{"formula": "Nb₄SSe", "sg": "P4mm, #99", "xc": "r2SCAN+rVV10", "magnetic moment per atom [μB/atom]": 0.00}
{"formula": "LiHf3N4", "sg": "Pm-3m", "xc": "r2SCAN meta-GGA", "magnetic moment per atom [μB/atom]": 0.00}